We ran r2SCAN on Sr2Si3GeO10 [P-1] (on the lattice of Ca2Si3GeO10) and found that its ε(0) is 9.4. When NiSiO₃ [R3̄] (on the lattice of NiGeO3) is calculated with PBEsol+DMFT, the calculated band gap E_g is 5.79 eV. We ran HSE06 on Y₂O₂Te [I4/mmm] (+0.8% uniaxial strain along [100]) and found that its calculated band gap E_g is 1.60 eV. When SnNi₁₀Si [C2/m] is calculated with r2SCAN, the ρ_calc is 9.062 g/cm3, the average nearest-neighbour interatomic distance is 2.454 Å, the unit-cell parameter a is 7.229 Å, the b-axis lattice constant is 7.166 Å, the lattice constant c is 5.493 Å and the angle between the a and c axes of the conventional cell is 109.1 °.